crystal  symmetry  theory  remark  enthalpy of formation [eV per atom]
Hf2ScSi2  #127  TM  doubtful: it includes the strain energy of another functional's geometry  -0.86
Hg2SSe  I-42d  DFT-r2SCAN  -  -0.24
SiGeSb2Se6  R3  r2SCAN+D3(BJ)  -  -0.33
IrTiO4  #31  DFT-HSE06  doubtful: it includes the strain energy of another functional's geometry  -1.93